Compound, Symmetry, System, Functional, La–Se nearest-neighbour bond length for charge 0 [angstrom], La dopant offset from the lattice site at q = 0 [angstrom]
rhombohedral Bi2Se3, R-3m, La on Bi's site, DD-RSH-CAM, 2.96, 0.00